Calculated properties

[r²SCAN+rVV10] ordered Mg0.75Hg0.25Te (P-43m): orientation-averaged linear expansion coefficient α(300 K) = 4.7 ppm/K, mean coefficient of linear thermal expansion from 300 to 1000 K = 5.3 ppm/K, direction-averaged linear thermal expansivity at 300 K from a full quasi-harmonic calculation = 4.9 ppm/K, Grüneisen parameter γ at 300 K = 0.48, thermal pressure coefficient at 300 K = 0.55 MPa/K, zero-point lattice expansion ΔV/V = 0.39 % of volume